compound & symmetry & functional & CIE L* & a* & CIELAB yellow-blue coordinate b* & CIELAB chroma C* \\
\hline
As$_{3}$CuPt$_{4}$Y$_{2}$ & P$\bar{4}$m2, no. 115 & r2SCAN & 73 & 1 & 2 & 2 \\